Computed values

compound  space group  system  functional  computed bandgap [eV]  expt.
tetragonal Hf-Zr-Bi compound HfZrBi  I4mm  -  HSEsol+SOC  0.00  -
rhombohedral cesium rhodium selenide (CsRhSe2)  R-3m  -  TASK  1.28  -
orthorhombic S  C222_1  -  HSE06+D3(BJ)  2.67  S (orthorhombic, Fddd): band gap 2.6 eV
tetragonal gold gallium antimonide (Au2GaSb)  I-42d  (110) slab, 9.6 Å film  HISS  0.00  -
rhombohedral magnesium vanadium nitride (MgVN2)  R-3m  (10-10) slab, 4.2 Å film  hybrid DFT (HSE06)  0.00  -
trigonal cobalt platinum nickel silicide (CoPt2Ni2Si4)  P3m1  (11-20) slab, 7.8 Å film  HISS  0.00  -
CaScSe2  -  (100) film, about 8 Å thick ({110} on the underlying cubic axes)  DFT (r2SCAN)  0.00  -
ScAu  Pm-3m  (110) surface, 9.5 Å film  HSEsol  0.00  bulk ScAu (CsCl type, Pm-3m): band gap 0 eV (a metal, no gap)
monoclinic ruthenium tin selenide (RuSnSe)  P2_1/c  -  DFT-PBEsol  0.00  -
tetragonal Rh-Pd-Zn-Ga compound RhPdZnGa(110)  P4mm  12.9 Å film  hybrid DFT (HSE06)  0.00  -
monoclinic SnGeSe3  P2_1/c  isolated sheet, 2 layers  rVV10  0.80  -
orthorhombic ordered Mg0.25Zn0.25Hg0.5Se0.25Te0.75  Pmm2  -  HSEsol  1.00  -
PdAg4Sn  C2/m  (010) surface, 8.5 Å film  hybrid DFT (HSE06)  0.00  -
monoclinic ordered Cd0.5Zn0.5Se0.5Te0.5(010)  Cc  17.2 Å film  hybrid DFT (HSE06)  2.09  -
LiAgCuPS4  Aem2  -  sX-LDA  2.77  -
Ba-Mg-Ga compound BaMgGa3  -  thin film exposing the (100) face, about 14 Å thick, with In for the outermost Ga  HISS  0.00  -